First-principles data

Compound  Space group  Functional  Calculated band gap [eV]  measured
monoclinic NiP2  -  HSE  1.21  band gap = 0.5 eV (monoclinic, polycrystal, thermal gap extrapolated to 0 K, resistivity vs temperature)
cubic RuSrO3  #221  r²SCAN  0.00  RuSrO3 (Pnma): band gap = 0 eV (a metal, no gap)
rhombohedral RhTe6Cl3  #167  HSE  2.07  -
SrAu2O4  I41/a  DD-r²SCANH with spin-orbit coupling  3.37  -
KBePO4  P63  GGA-PBE  5.48  -
orthorhombic HfCaO3  #62  HSE  6.15  -
monoclinic RuNiLaNaO6  #15  r²SCAN+U  0.00  -
orthorhombic thallium gold oxide (TlAuO)  #69  rev-vdW-DF2  0.00  -
wurtzite AlP  -  HSE  2.66  AlP (F-43m): band gap = 2.45 eV (300 K, indirect)
orthorhombic titanium copper boride (Ti4Cu5B6)  #65  GGA-PBE  0.00  -
Pb(OH)Cl  C2/m  HSE  3.78  -
tetragonal PdIF  #107  HSE  1.11  -